First-principles data

With G0W0@ωB97X-D3(BJ)//ωB97X-D3(BJ), we obtain for gaseous Sn(NHMe)4 (name: tetrakis(methylamido)tin) (remark: not checked against measurements) an EB of occupied level 14 (numbered from the HOMO, degenerate levels grouped) of 16.3 eV, an EB of occupied level 15 (numbered from the HOMO, degenerate levels grouped) of 17.2 eV, an EB of occupied level 16 (numbered from the HOMO, degenerate levels grouped) of 21.2 eV, an EB of occupied level 17 (numbered from the HOMO, degenerate levels grouped) of 21.6 eV and an EB of occupied level 18 (numbered from the HOMO, degenerate levels grouped) of 26.6 eV.
Calculations on gaseous SbCl2(NMe2) (name: dichloro(dimethylamido)antimony) with G0W0@ωB97X-D3(BJ)//ωB97X-D3(BJ) (remark: not checked against measurements) yield an EB of occupied level 14 (numbered from the HOMO, degenerate levels grouped) of 23.4 eV, an EB of occupied level 15 (numbered from the HOMO, degenerate levels grouped) of 24.4 eV, an EB of occupied level 16 (numbered from the HOMO, degenerate levels grouped) of 25.1 eV and an EB of occupied level 17 (numbered from the HOMO, degenerate levels grouped) of 28.1 eV.
Calculations on gaseous GaCl3(py) (name: trichloro(pyridine)gallium) with G0W0@ωB97X-D3(BJ)//ωB97X-D3(BJ) (remark: not checked against measurements) yield an EB of occupied level 14 (numbered from the HOMO, degenerate levels grouped) of 19.3 eV, an EB of occupied level 15 (numbered from the HOMO, degenerate levels grouped) of 22.0 eV, an EB of occupied level 16 (numbered from the HOMO, degenerate levels grouped) of 23.8 eV, an EB of occupied level 17 (numbered from the HOMO, degenerate levels grouped) of 24.5 eV, an EB of occupied level 18 (numbered from the HOMO, degenerate levels grouped) of 25.9 eV and an EB of occupied level 19 (numbered from the HOMO, degenerate levels grouped) of 26.7 eV.
Calculations on gaseous ZnCl(OiPr) (name: chloro(isopropoxo)zinc) with G0W0@ωB97X-D3(BJ)//ωB97X-D3(BJ) (remark: not checked against measurements) yield an EB of occupied level 14 (numbered from the HOMO, degenerate levels grouped) of 19.7 eV, an EB of occupied level 15 (numbered from the HOMO, degenerate levels grouped) of 22.8 eV, an EB of occupied level 16 (numbered from the HOMO, degenerate levels grouped) of 24.6 eV, an EB of occupied level 17 (numbered from the HOMO, degenerate levels grouped) of 24.7 eV and an EB of occupied level 18 (numbered from the HOMO, degenerate levels grouped) of 30.1 eV.
With G0W0@ωB97X-D3(BJ)//ωB97X-D3(BJ), we obtain for gaseous Si(nPr)F3 (name: trifluoro(propyl)silane) (remark: not checked against measurements) an EB of occupied level 14 (numbered from the HOMO, degenerate levels grouped) of 20.4 eV, an EB of occupied level 15 (numbered from the HOMO, degenerate levels grouped) of 22.9 eV, an EB of occupied level 16 (numbered from the HOMO, degenerate levels grouped) of 25.6 eV, an EB of occupied level 17 (numbered from the HOMO, degenerate levels grouped) of 37.6 eV and an EB of occupied level 18 (numbered from the HOMO, degenerate levels grouped) of 38.4 eV.